Computed values

derived from HSE06, and from the study of self-trapping (r²SCAN+rVV10, with the carrier's self-interaction removed) gives Cs₃Cu₂I₅ (space group Pnma) a theoretical band gap less the depth of the self-trapped hole's level of 3.13 eV.
derived from HSE06, and from the study of self-trapping (r²SCAN+rVV10, with the carrier's self-interaction removed) gives Cs3ScICl5 (space group C2/c) a theoretical band gap less the depth of the self-trapped hole's level of 2.20 eV.
derived from HSE06, and from the study of self-trapping (r²SCAN+rVV10, with the carrier's self-interaction removed) gives Cs₃Sc₂I₉ (space group P6₃/mmc) a theoretical band gap less the depth of the self-trapped hole's level of 1.67 eV.